Relaxed structures from a DFT study of these cases:
- an O vacancy with added 2 H near the interface of amorphous ZrO2 on amorphous SiO2
- an O vacancy near the interface of amorphous ZrO2 on amorphous SiO2

They can include metastable forms and reference structures, such as a clean host or a free molecule. Learned potentials proposed many of the starting structures, and made any amorphous part.

A periodic cell (H2O149Si35Zr40, charge +2), relaxed in r2SCAN:
226
Lattice="11 0 0 0 11 0 0 0 24.5741" pbc="T T T"
Zr 8.068 7.41 0.045
O 7.04 3.736 0.131
Si 8 2.413 0.229
Zr 3.313 10.783 0.226
O 1.245 3.313 0.536
O 0.809 8.704 0.49
Zr 4.364 7.585 0.888
O 7.035 1.288 0.955
O 9.327 2.854 1.088
Zr 10.663 4.674 1.154
O 6.273 8.05 1.201
O 1.614 0.306 1.282
O 9.052 8.773 1.34
Zr 10.805 10.366 1.257
O 8.759 5.897 1.425
Zr 7.267 10.115 1.44
O 3.995 0.885 1.874
O 3.373 9.248 1.931
O 9.072 0.185 1.979
Zr 2.277 2.173 2.061
O 0.649 5.975 2.31
O 4.201 3.366 2.487
O 3.461 6.696 2.484
Zr 5.697 1.965 2.704
O 5.844 10.796 2.928
O 0.256 1.643 2.971
O 7.414 3.039 2.987
O 0.216 9.169 2.958
Zr 9.293 1.94 3.111
Zr 7.884 5.023 3.073
O 9.833 4.205 3.232
Zr 1.697 7.726 3.209
O 7.556 9.145 3.266
O 1.704 3.649 3.421
Zr 9.358 8.294 3.365
Zr 3.727 10.484 3.523
O 5.947 5.474 3.608
Zr 3.921 5.041 3.672
O 2.619 1.097 3.968
O 8.333 6.651 4.275
O 8.201 0.624 4.368
Zr 0.379 5.097 4.36
O 10.94 7.2 4.469
O 2.708 8.828 4.569
O 5.418 1.699 4.663
O 2.207 6.051 4.659
Zr 6.719 10.114 4.843
Zr 1.147 2.069 4.986
O 9.998 2.377 5.207
O 4.712 10.192 5.245
O 9.233 9.121 5.3
O 3.846 3.87 5.377
O 7.603 4.406 5.482
O 6.185 8.187 5.462
O 0.287 0.204 5.568
Zr 6.558 6.214 5.616
O 4.502 6.28 5.625
O 1.231 3.929 5.883
Zr 9.225 0.399 6.086
O 10.169 5.378 6.073
Zr 4.177 8.368 6.178
Zr 4.448 2.164 6.345
Zr 9.838 7.397 6.266
Zr 9.065 3.673 6.57
Zr 2.761 5.17 6.649
O 2.395 1.583 6.678
O 7.332 10.66 6.732
O 8.056 6.781 7.092
Zr 0.959 10.157 7.087
O 8.409 1.863 7.224
O 0.473 8.112 7.263
O 2.85 9.652 7.402
O 4.879 0.537 7.58
O 5.907 2.86 7.647
O 3.207 7.008 7.559
O 9.946 10.343 7.756
O 3.393 3.677 8.011
O 5.132 8.71 7.966
O 1.22 5.552 8.141
Zr 6.788 0.972 8.246
O 0.051 3 8.177
O 5.772 5.724 8.209
O 8.851 4.253 8.532
Zr 1.857 2.227 8.599
O 1.079 0.322 8.734
Zr 1.725 7.43 8.888
Zr 7.746 5.968 8.958
Zr 3.989 10.377 9.017
Zr 5.109 3.95 9.311
Zr 10.826 4.621 9.362
Zr 4.911 7.35 9.405
O 3.408 1.341 9.641
O 9.672 6.459 9.614
O 6.072 10.432 9.617
O 8.441 1.025 9.706
Zr 10.195 10.77 9.742
O 3.236 8.523 9.797
O 6.956 7.524 9.943
O 0.485 8.909 9.877
O 3.708 5.819 10.019
O 5.997 2.163 10.154
O 6.902 4.561 10.27
O 1.387 3.567 10.445
Zr 7.995 2.827 10.661
O 1.064 6.326 10.655
O 9.089 9.245 10.711
Zr 7.075 9.381 10.942
O 9.812 3.737 11.032
Zr 10.446 7.705 11.025
O 10.912 0.978 11.081
O 4.043 3.669 11.138
O 3.908 10.605 11.386
Zr 2.571 5.061 11.524
O 5.21 8.34 11.48
Zr 4.216 1.701 11.558
Zr 0.232 2.624 12.067
H 8.939 5.71 12.247
H 8.398 6.224 12.191
Si 4.205 9.327 12.294
O 7.292 10.798 12.25
O 2.376 1.949 12.521
O 7.976 2.295 12.55
O 10.842 7.74 12.946
Si 7.042 1.107 13.146
O 5.502 1.573 13.059
O 2.985 8.686 13.14
O 0.821 4.385 13.203
O 3.323 5.878 13.165
O 7.472 8.133 13.312
O 5.215 9.777 13.572
O 0.284 1.769 13.889
Si 1.848 1.418 13.996
Si 6.063 8.564 14.12
O 2.11 10.854 14.149
O 5.272 7.23 14.386
O 9.447 4.318 14.466
Si 4.189 5.994 14.499
Si 0.065 7.658 14.529
Si 2.495 9.365 14.55
O 7.495 0.68 14.648
Si 0.079 4.606 14.645
O 4.953 4.587 14.746
Si 8.237 7.822 14.761
O 0.247 6.167 15.045
O 2.72 2.196 15.086
O 7.848 6.329 15.13
O 9.678 8.299 15.145
O 1.22 8.584 15.097
O 7.169 9.052 15.437
Si 8.375 4.83 15.575
O 3.567 9.353 15.771
O 7.108 3.878 15.912
O 3.399 6.347 15.878
Si 7.623 10.757 15.917
O 0.551 3.798 15.957
Si 5.492 3.932 16.138
O 4.86 2.478 16.477
Si 3.306 2.019 16.58
O 9.065 10.867 16.59
O 9.23 5.055 16.905
O 6.48 0.055 16.966
O 3.056 0.517 17.087
O 0.184 1.419 17.076
Si 0.769 2.944 17.307
Si 4.129 6.259 17.335
Si 3.341 9.954 17.277
O 4.97 4.868 17.365
O 2.376 2.929 17.549
O 5.263 7.407 17.529
Si 9.92 0.657 17.747
O 2.27 9.061 18.088
O 4.605 9.859 18.238
O 7.517 6.473 18.269
Si 8.864 5.631 18.361
Si 6.101 10.347 18.368
O 9.059 1.811 18.528
O 3.05 6.52 18.501
O 7.004 9.024 18.634
O 0.056 3.482 18.67
Si 6.393 7.512 18.696
O 10.058 6.601 18.787
O 10.31 10.548 18.846
Si 2.536 7.904 19.212
O 8.64 4.348 19.302
Si 9.643 3.085 19.381
O 6.201 0.41 19.534
O 1.153 7.623 19.913
Si 10.63 7.244 20.137
O 5.851 7.153 20.174
O 3.57 8.372 20.384
Si 9.893 10.199 20.378
O 9.839 8.598 20.539
O 8.446 10.781 20.773
Si 7.044 0.558 20.885
O 9.725 2.777 20.981
O 7.214 2.138 21.075
Si 4.689 7.562 21.24
O 10.502 6.136 21.313
O 10.994 10.905 21.327
Si 8.391 2.851 21.913
O 3.96 6.26 21.857
O 6.2 10.957 22.117
O 7.885 4.337 22.289
O 5.392 8.482 22.398
Si 0.476 0.355 22.789
O 1.036 1.887 22.779
Si 10.737 6.591 22.849
O 1.105 7.513 22.759
O 2.623 4.118 22.933
O 5.238 4.219 22.861
Si 3.906 5.138 23.037
Si 6.101 9.74 23.15
O 1.761 10.298 23.135
O 8.53 2.03 23.314
O 9.503 7.492 23.315
Si 6.708 4.641 23.375
Si 2.005 2.827 23.693
Si 1.635 8.685 23.701
O 6.761 6.187 23.753
O 10.852 5.37 23.904
O 7.5 9.384 23.895
O 10.447 0.05 23.966
O 3.218 8.63 24.048
O 3.127 1.829 24.315
O 3.938 5.915 24.453
O 5.275 10.267 24.47

A periodic cell (H2O149Si35Zr40), relaxed in r2SCAN:
226
Lattice="11 0 0 0 11 0 0 0 24.5741" pbc="T T T"
O 7.028 3.731 0.068
Zr 8.033 7.384 0.094
Si 7.99 2.413 0.183
Zr 3.275 10.791 0.23
O 1.21 3.31 0.54
O 0.752 8.73 0.498
O 7.027 1.289 0.913
Zr 4.315 7.598 0.907
O 9.296 2.838 1.081
Zr 10.601 4.67 1.159
O 6.23 8.018 1.214
O 1.584 0.318 1.263
Zr 10.77 10.389 1.3
O 9.026 8.765 1.365
O 8.701 5.904 1.501
Zr 7.238 10.115 1.468
O 3.959 0.895 1.882
O 3.345 9.262 1.936
O 9.016 0.171 2.011
Zr 2.228 2.166 2.089
O 0.619 5.942 2.301
O 4.157 3.379 2.518
O 3.436 6.702 2.504
Zr 5.656 1.973 2.731
O 5.824 10.804 2.946
O 0.193 1.579 2.963
O 7.37 3.048 2.999
O 0.187 9.171 2.974
Zr 9.243 1.934 3.138
O 9.8 4.179 3.241
Zr 7.851 5.036 3.204
Zr 1.664 7.712 3.243
O 7.504 9.107 3.278
O 1.625 3.597 3.441
Zr 9.326 8.287 3.388
Zr 3.709 10.482 3.545
Zr 3.913 5.053 3.728
O 5.918 5.484 3.7
O 2.551 1.061 3.964
O 8.155 0.615 4.394
Zr 0.348 5.071 4.373
O 8.337 6.664 4.365
O 10.917 7.185 4.457
O 2.688 8.821 4.567
O 5.331 1.71 4.668
O 2.172 6.037 4.658
Zr 6.7 10.066 4.88
Zr 1.109 2.041 5.028
O 9.966 2.36 5.224
O 9.19 9.127 5.305
O 4.699 10.169 5.258
O 3.809 3.865 5.4
O 7.601 4.415 5.511
O 6.151 8.142 5.517
O 0.251 0.185 5.622
O 4.439 6.272 5.683
Zr 6.497 6.183 5.794
O 1.2 3.917 5.886
Zr 9.184 0.382 6.123
O 10.14 5.362 6.075
Zr 4.12 8.365 6.234
Zr 9.792 7.374 6.267
Zr 4.418 2.169 6.408
Zr 9.058 3.651 6.638
O 2.366 1.589 6.695
Zr 2.711 5.166 6.699
O 7.29 10.638 6.758
O 8.358 1.848 7.241
O 8.051 6.796 7.158
O 0.419 8.099 7.244
Zr 0.901 10.14 7.159
O 2.814 9.686 7.406
O 4.853 0.524 7.616
O 3.114 7.017 7.583
O 5.88 2.853 7.68
O 9.876 10.338 7.798
O 3.369 3.664 8.03
O 5.085 8.705 7.993
O 0.015 3 8.141
O 1.159 5.534 8.126
O 5.795 5.735 8.157
Zr 6.75 0.94 8.312
Zr 1.815 2.205 8.644
O 8.809 4.242 8.565
O 1.006 0.331 8.779
Zr 1.608 7.425 8.943
Zr 7.745 6.005 9.045
Zr 3.974 10.343 9.076
Zr 5.079 3.963 9.357
Zr 10.811 4.593 9.387
Zr 4.866 7.349 9.461
O 9.683 6.411 9.63
O 8.406 1.039 9.741
O 3.369 1.295 9.651
O 6.024 10.419 9.706
O 3.152 8.497 9.783
Zr 10.132 10.688 9.813
O 0.351 8.866 9.854
O 3.79 5.738 10.039
O 6.904 7.555 9.969
O 5.953 2.164 10.173
O 6.862 4.58 10.298
O 1.373 3.505 10.431
O 1.117 6.246 10.637
Zr 7.948 2.825 10.701
O 9.014 9.234 10.806
O 9.812 3.629 11.024
Zr 7.024 9.367 11.143
O 10.87 0.88 11.175
O 3.994 3.618 11.177
Zr 10.372 7.604 11.2
O 3.845 10.558 11.445
O 5.08 8.299 11.463
Zr 4.193 1.641 11.579
Zr 2.59 5.048 11.612
H 10.45 5.617 12.011
Zr 0.236 2.556 12.068
H 9.769 5.897 12.299
O 7.294 10.936 12.286
Si 4.164 9.283 12.384
O 2.35 1.855 12.522
O 7.867 2.437 12.607
O 0.391 7.846 12.846
O 5.432 1.605 13.107
Si 6.994 1.207 13.226
O 1.017 4.317 13.182
O 3.462 5.944 13.155
O 7.281 8.302 13.159
O 2.933 8.669 13.232
Si 8.524 7.216 13.42
O 5.204 9.754 13.576
O 0.293 1.822 13.943
Si 1.842 1.403 14.026
O 7.799 5.96 14.221
O 2.018 10.841 14.227
Si 6.164 8.689 14.323
O 9.641 4.168 14.438
Si 0.067 7.634 14.411
Si 4.307 6.078 14.518
Si 0.233 4.566 14.624
O 5.374 7.315 14.56
O 9.477 7.918 14.593
Si 2.354 9.333 14.604
O 7.444 0.905 14.746
O 5.026 4.637 14.732
O 0.402 6.143 14.9
O 2.767 2.192 15.069
Si 8.392 4.851 15.249
O 1.032 8.643 15.208
O 7.007 9.393 15.51
O 7.205 3.889 15.836
O 3.464 9.306 15.781
O 3.465 6.344 15.899
Si 7.633 10.858 15.94
O 0.674 3.854 16.004
Si 5.594 3.958 16.094
O 4.948 2.499 16.415
Si 3.404 2.034 16.545
O 9.073 5.537 16.547
O 9.175 10.915 16.457
O 3.145 0.541 17.072
O 0.305 1.418 17.061
O 6.775 0.312 17.228
Si 0.892 2.936 17.309
O 5.069 4.871 17.349
Si 4.216 6.264 17.344
Si 3.376 9.97 17.252
O 2.499 2.935 17.548
O 5.352 7.394 17.582
Si 9.992 0.654 17.654
O 4.742 9.844 18.033
Si 8.915 5.744 18.13
O 2.33 9.139 18.163
O 9.143 1.806 18.45
Si 6.167 10.412 18.404
O 3.122 6.556 18.504
O 7.615 6.573 18.464
O 0.166 3.467 18.664
O 10.192 6.556 18.677
O 7.044 9.084 18.723
Si 6.442 7.576 18.767
O 10.338 10.558 18.796
O 8.711 4.341 18.895
Si 9.685 3.119 19.246
Si 2.577 7.925 19.221
O 5.993 0.313 19.708
O 1.196 7.6 19.92
Si 10.656 7.228 20.061
O 5.857 7.197 20.233
Si 9.869 10.199 20.307
O 3.587 8.42 20.405
O 9.852 8.59 20.434
O 8.404 10.767 20.68
Si 7.012 0.544 20.916
O 9.666 2.921 20.868
O 7.208 2.13 21.018
O 10.466 6.159 21.274
Si 4.684 7.6 21.272
O 10.905 10.913 21.334
Si 8.361 2.903 21.835
O 3.93 6.304 21.884
O 7.797 4.37 22.202
O 6.287 0.02 22.254
O 5.368 8.535 22.432
Si 0.409 0.357 22.795
O 0.979 1.892 22.781
Si 10.657 6.6 22.825
O 1.032 7.519 22.777
O 2.574 4.131 22.939
O 5.181 4.237 22.857
Si 3.854 5.16 23.047
O 1.698 10.301 23.125
O 8.553 2.104 23.249
Si 6.096 9.758 23.212
Si 6.664 4.653 23.339
O 9.416 7.49 23.292
Si 1.961 2.827 23.695
O 6.729 6.191 23.746
Si 1.573 8.697 23.709
O 10.753 5.377 23.893
O 10.399 0.064 23.994
O 7.482 9.371 23.959
O 3.16 8.641 24.053
O 3.098 1.821 24.279
O 3.885 5.926 24.467
O 5.245 10.255 24.524

A periodic cell (H2O149Si35Zr40, charge +1, net moment 1 μB), relaxed in r2SCAN:
226
Lattice="11 0 0 0 11 0 0 0 24.5741" pbc="T T T"
O 7.05 3.742 0.066
Zr 8.036 7.392 0.053
Si 7.992 2.412 0.169
Zr 3.274 10.795 0.216
O 1.205 3.305 0.532
O 0.765 8.719 0.469
O 7.029 1.301 0.921
Zr 4.323 7.603 0.889
O 9.313 2.842 1.047
Zr 10.619 4.686 1.136
O 6.239 8.017 1.187
Zr 10.775 10.376 1.247
O 1.583 0.322 1.259
O 9.035 8.774 1.333
Zr 7.253 10.129 1.442
O 8.718 5.92 1.468
O 3.965 0.903 1.867
O 3.339 9.264 1.924
O 9.045 0.187 1.977
Zr 2.242 2.18 2.075
O 0.64 5.963 2.287
O 4.181 3.387 2.5
O 3.45 6.711 2.501
Zr 5.678 1.986 2.71
O 0.197 9.186 2.944
O 5.826 10.817 2.931
O 0.231 1.632 2.972
O 7.393 3.066 2.981
Zr 9.27 1.957 3.101
O 9.819 4.205 3.214
Zr 7.868 5.052 3.157
Zr 1.673 7.737 3.212
O 7.52 9.138 3.25
O 1.674 3.638 3.434
Zr 9.335 8.305 3.351
Zr 3.717 10.496 3.522
Zr 3.92 5.061 3.702
O 5.936 5.481 3.68
O 2.588 1.091 3.969
O 8.339 6.684 4.333
O 8.184 0.645 4.353
Zr 0.366 5.099 4.353
O 10.928 7.213 4.432
O 2.709 8.834 4.549
O 5.383 1.729 4.662
O 2.185 6.059 4.668
Zr 6.707 10.108 4.847
Zr 1.129 2.068 5.009
O 9.992 2.396 5.204
O 9.195 9.161 5.271
O 4.7 10.204 5.252
O 3.808 3.869 5.393
O 7.634 4.443 5.511
O 6.153 8.172 5.454
O 0.279 0.208 5.612
O 4.465 6.282 5.647
Zr 6.528 6.215 5.739
O 1.203 3.932 5.887
Zr 9.21 0.412 6.078
O 10.166 5.416 6.06
Zr 9.814 7.434 6.238
Zr 4.134 8.382 6.178
Zr 4.442 2.168 6.38
Zr 9.103 3.708 6.615
O 2.368 1.579 6.72
Zr 2.739 5.166 6.665
O 7.307 10.715 6.704
O 8.068 6.865 7.147
O 8.43 1.897 7.22
O 0.441 8.168 7.218
Zr 0.936 10.233 7.191
O 2.809 9.634 7.449
O 4.882 0.588 7.616
O 3.236 6.99 7.605
O 5.896 2.924 7.655
O 9.871 10.363 7.781
O 5.157 8.737 7.915
O 3.387 3.679 8.052
O 1.186 5.598 8.098
O 5.828 5.745 8.142
Zr 6.8 1.046 8.246
O 0.078 3.07 8.21
O 8.858 4.333 8.558
Zr 1.875 2.229 8.655
O 0.914 0.441 8.795
Zr 1.68 7.492 8.826
Zr 7.743 6.047 9.014
Zr 4.169 10.255 9.075
Zr 5.099 3.986 9.364
Zr 10.852 4.676 9.399
Zr 4.868 7.352 9.374
O 6.295 10.519 9.581
O 3.339 1.207 9.726
O 8.476 1.193 9.72
O 9.673 6.498 9.681
O 3.177 8.485 9.778
O 0.439 8.978 9.813
Zr 10.084 10.843 9.776
O 3.821 5.73 10.088
O 6.861 7.514 10.103
O 5.967 2.212 10.17
O 6.877 4.628 10.306
O 1.407 3.575 10.479
O 1.11 6.328 10.598
Zr 7.961 2.905 10.732
O 9.009 9.278 10.757
Zr 10.475 7.785 11.024
Zr 6.982 9.396 11.044
O 9.823 3.765 11.075
O 10.837 0.922 11.244
O 3.979 3.613 11.235
O 4.257 10.437 11.401
Zr 4.176 1.641 11.586
Zr 2.598 5.082 11.607
O 4.787 7.937 11.779
Zr 0.239 2.632 12.046
H 8.917 6.579 12.285
H 4.555 7.112 12.29
O 7.299 10.817 12.369
Si 4.119 9.28 12.501
O 2.349 1.697 12.572
O 7.883 2.364 12.598
O 0.227 7.704 12.822
O 5.446 1.547 13.093
Si 7.004 1.144 13.235
O 1.096 4.369 13.164
O 3.624 6.014 13.176
O 7.237 8.126 13.173
O 2.713 8.94 13.182
Si 8.339 6.998 13.594
O 5.176 9.659 13.686
O 0.302 2.092 13.992
Si 1.771 1.435 14.093
O 7.676 5.728 14.308
O 9.654 4.11 14.443
Si 0.008 7.476 14.4
Si 6.201 8.641 14.392
O 1.56 10.895 14.414
Si 0.27 4.452 14.626
Si 4.361 6.023 14.627
O 9.401 7.685 14.585
Si 2.108 9.423 14.625
O 5.425 7.275 14.734
O 7.443 0.902 14.771
O 5.057 4.567 14.815
O 0.419 6.038 14.923
O 2.812 2.092 15.116
O 0.885 8.556 15.185
Si 8.408 4.677 15.334
O 7.136 9.374 15.481
O 3.293 9.375 15.7
O 7.225 3.738 15.944
Si 7.759 10.846 15.931
O 0.714 3.828 16.045
O 3.469 6.259 15.971
Si 5.611 3.856 16.178
O 9.33 10.934 16.344
O 4.97 2.395 16.477
Si 3.414 1.973 16.617
O 9.11 5.425 16.574
O 0.393 1.409 17.097
O 3.111 0.515 17.212
Si 3.412 9.943 17.206
O 7.036 0.243 17.311
Si 0.942 2.935 17.364
O 5.075 4.777 17.42
Si 4.178 6.143 17.442
Si 10.054 0.647 17.624
O 2.55 2.949 17.58
O 4.925 9.828 17.628
O 5.257 7.308 17.744
Si 8.933 5.705 18.151
O 2.487 9.052 18.167
O 9.196 1.809 18.395
O 7.591 6.504 18.382
Si 6.231 10.334 18.354
O 3.043 6.406 18.569
O 0.204 3.459 18.712
O 10.186 6.572 18.666
Si 6.436 7.472 18.841
O 7.009 8.984 18.794
O 10.327 10.527 18.761
O 8.746 4.327 18.955
Si 2.619 7.843 19.242
Si 9.713 3.087 19.262
O 5.918 0.219 19.652
O 1.197 7.659 19.915
Si 10.664 7.242 20.05
O 5.946 7.066 20.333
Si 9.845 10.193 20.276
O 3.683 8.334 20.374
O 9.834 8.586 20.426
O 8.366 10.755 20.607
Si 6.954 0.499 20.851
O 9.645 2.833 20.872
O 7.16 2.084 20.963
O 10.486 6.159 21.251
Si 4.737 7.527 21.309
O 10.878 10.918 21.3
Si 8.313 2.84 21.804
O 3.923 6.27 21.91
O 7.771 4.317 22.165
O 6.247 10.979 22.2
O 5.381 8.489 22.464
O 1.053 7.514 22.749
Si 0.403 0.352 22.756
O 0.975 1.886 22.76
Si 10.676 6.6 22.801
O 2.564 4.123 22.943
O 5.176 4.207 22.882
Si 3.853 5.132 23.073
O 1.695 10.298 23.091
O 8.494 2.054 23.228
Si 6.092 9.748 23.2
Si 6.67 4.635 23.321
O 9.436 7.493 23.27
Si 1.949 2.816 23.683
O 6.753 6.18 23.701
Si 1.586 8.696 23.678
O 10.773 5.38 23.872
O 7.491 9.388 23.939
O 10.395 0.057 23.955
O 3.17 8.648 24.035
O 3.09 1.819 24.271
O 3.893 5.91 24.486
O 5.25 10.263 24.512

A periodic cell (H2O149Si35Zr40, charge +1, net moment 1 μB), relaxed in r2SCAN:
226
Lattice="11 0 0 0 11 0 0 0 24.5741" pbc="T T T"
O 7.034 3.726 0.089
Zr 8.037 7.398 0.062
Si 7.999 2.409 0.192
Zr 3.266 10.793 0.22
O 1.208 3.303 0.529
O 0.755 8.709 0.478
O 7.041 1.289 0.936
Zr 4.33 7.606 0.881
O 9.312 2.843 1.077
Zr 10.628 4.673 1.149
O 6.244 8.03 1.213
O 1.576 0.318 1.282
Zr 10.771 10.363 1.261
O 8.72 5.892 1.444
O 9.029 8.761 1.365
Zr 7.257 10.125 1.473
O 3.967 0.9 1.868
O 3.342 9.258 1.928
O 9.055 0.181 2.021
Zr 2.248 2.184 2.075
O 0.623 5.97 2.308
O 4.184 3.379 2.493
O 3.455 6.705 2.49
Zr 5.681 1.981 2.717
O 5.84 10.828 2.943
O 0.231 1.668 2.995
O 7.4 3.048 3.003
O 0.2 9.167 2.961
Zr 9.269 1.949 3.149
Zr 7.87 5.041 3.116
O 9.815 4.201 3.234
Zr 1.683 7.724 3.214
O 7.537 9.159 3.298
O 1.687 3.658 3.426
Zr 9.338 8.307 3.396
Zr 3.722 10.497 3.519
Zr 3.922 5.053 3.691
O 5.946 5.463 3.656
O 2.594 1.095 3.97
O 8.336 6.65 4.317
O 8.208 0.646 4.423
Zr 0.348 5.097 4.372
O 10.932 7.199 4.474
O 2.699 8.843 4.553
O 5.401 1.728 4.677
O 2.187 6.058 4.66
Zr 6.727 10.137 4.895
Zr 1.13 2.087 4.998
O 4.718 10.198 5.235
O 9.954 2.424 5.272
O 9.222 9.123 5.329
O 3.816 3.862 5.386
O 0.242 0.246 5.528
O 6.199 8.181 5.482
O 7.59 4.411 5.574
O 4.488 6.274 5.611
Zr 6.549 6.208 5.712
O 1.21 3.94 5.883
O 10.139 5.38 6.097
Zr 9.193 0.444 6.188
Zr 4.186 8.376 6.162
Zr 9.859 7.414 6.277
Zr 4.469 2.178 6.398
Zr 2.752 5.169 6.64
O 2.355 1.575 6.707
Zr 9.05 3.687 6.682
O 7.327 10.72 6.768
Zr 1.027 10.23 7.012
O 8.086 6.859 7.149
O 0.511 8.174 7.21
O 2.881 9.637 7.304
O 8.479 1.871 7.437
O 4.879 0.581 7.62
O 3.27 6.984 7.585
O 5.871 2.93 7.696
O 10.079 10.373 7.772
O 5.147 8.774 7.922
O 3.347 3.697 8.043
O 1.18 5.602 8.051
O 0.04 3.052 8.205
O 5.828 5.822 8.157
Zr 6.772 0.998 8.447
Zr 1.83 2.234 8.659
O 8.797 4.341 8.66
O 1.275 0.237 8.777
Zr 1.711 7.452 8.805
Zr 7.759 6.154 9.031
Zr 3.873 10.439 9.015
Zr 4.896 7.424 9.34
Zr 5.059 4.008 9.354
Zr 10.86 4.69 9.391
O 9.715 6.553 9.635
O 8.273 0.061 9.669
O 3.436 1.421 9.683
O 3.211 8.55 9.702
O 5.782 10.482 9.814
Zr 10.324 10.613 9.779
O 0.554 8.871 9.891
O 6.902 7.736 9.99
O 3.817 5.791 10.059
O 6.013 2.266 10.217
O 6.791 4.795 10.343
O 1.393 3.6 10.467
Zr 7.947 3.162 10.632
O 1.161 6.27 10.55
O 10.736 1.208 10.839
Zr 7.342 9.674 10.854
O 9.846 3.968 11.109
Zr 10.6 7.637 11.136
O 9.355 9.22 11.096
O 4.004 3.65 11.221
O 3.734 10.549 11.469
Zr 4.201 1.653 11.609
Zr 2.624 5.077 11.594
O 4.74 8.033 11.644
Zr 0.16 2.693 12.054
H 8.926 6.576 12.224
H 4.556 7.207 12.152
O 8.069 2.312 12.433
Si 4.016 9.316 12.439
O 7.314 10.808 12.417
O 2.31 1.855 12.513
O 0.404 7.385 12.895
O 5.56 1.65 13.03
O 7.251 8.173 13.04
O 3.594 6.012 13.133
Si 7.118 1.222 13.17
O 0.999 4.354 13.267
O 2.769 8.714 13.265
Si 8.329 7.052 13.51
O 5.133 9.748 13.548
O 0.209 1.853 13.877
Si 1.756 1.42 14.002
O 7.652 5.794 14.236
Si 6.188 8.725 14.207
O 1.835 10.856 14.257
O 9.61 4.179 14.525
Si 0.033 7.445 14.455
O 9.426 7.727 14.473
Si 4.367 6.099 14.56
O 5.407 7.361 14.564
Si 2.179 9.355 14.639
O 7.538 1.012 14.72
Si 0.218 4.514 14.722
O 5.06 4.646 14.768
O 2.707 2.148 15.071
O 0.393 6.062 15.163
O 0.839 8.637 15.155
Si 8.333 4.786 15.335
O 7.093 9.447 15.327
O 3.292 9.277 15.794
O 7.186 3.797 15.917
O 3.532 6.361 15.939
Si 7.676 10.896 15.862
O 0.615 3.724 16.064
Si 5.571 3.905 16.127
O 4.927 2.441 16.356
O 9.2 10.886 16.425
Si 3.389 1.992 16.531
O 8.896 5.641 16.58
O 6.764 0.27 17.138
O 3.199 0.51 17.098
O 0.351 1.309 17.109
Si 3.365 9.936 17.265
Si 0.906 2.834 17.372
O 5.016 4.774 17.395
Si 4.293 6.239 17.384
O 2.515 2.889 17.559
O 5.554 7.239 17.561
Si 10.008 0.568 17.66
O 4.795 9.698 17.905
Si 8.934 5.707 18.19
O 2.336 9.179 18.248
Si 6.19 10.343 18.312
O 9.161 1.713 18.464
O 3.241 6.634 18.543
O 7.115 9.052 18.642
O 0.203 3.346 18.738
O 10.282 6.45 18.66
O 8.751 4.24 18.816
O 7.737 6.542 18.795
Si 6.526 7.548 18.819
O 10.318 10.446 18.781
Si 9.695 3.029 19.26
Si 2.608 7.951 19.282
O 5.997 0.235 19.624
O 1.228 7.538 19.927
Si 10.69 7.158 20.051
O 5.833 7.291 20.255
Si 9.854 10.119 20.301
O 9.868 8.51 20.426
O 3.561 8.466 20.502
O 8.383 10.679 20.671
Si 6.988 0.466 20.861
O 9.631 2.869 20.881
O 7.187 2.051 20.992
O 10.49 6.102 21.274
Si 4.671 7.613 21.321
O 10.885 10.87 21.315
Si 8.313 2.843 21.828
O 3.935 6.28 21.873
O 7.75 4.312 22.188
O 6.228 10.95 22.186
O 5.364 8.473 22.53
Si 0.397 0.341 22.766
O 0.966 1.878 22.76
Si 10.675 6.584 22.811
O 1.042 7.514 22.753
O 2.559 4.125 22.929
O 5.164 4.217 22.893
Si 3.842 5.15 23.047
O 1.69 10.297 23.112
Si 6.088 9.749 23.223
O 8.514 2.065 23.253
Si 6.655 4.63 23.349
O 9.428 7.475 23.272
Si 1.946 2.816 23.674
O 6.743 6.17 23.748
Si 1.577 8.691 23.687
O 10.784 5.377 23.893
O 10.391 0.052 23.971
O 3.159 8.652 24.045
O 7.491 9.396 23.958
O 3.082 1.815 24.27
O 3.869 5.934 24.459
O 5.245 10.273 24.529
